DFT results

gas-phase reaction SeH(NHtBu) → SeH(NH2) + Me2C=CH2 / transition-state theory on ωB97M-V//PBE0-D3(BJ) (remark: not checked against measurements; unsure, as CCSD(T) disagrees) / log10 of the high-pressure rate constant in s⁻¹ (200 °C): -18.1 / log10 of the high-pressure rate constant in s⁻¹ (300 °C): -12.6 / log10 of the high-pressure rate constant in s⁻¹ (400 °C): -8.6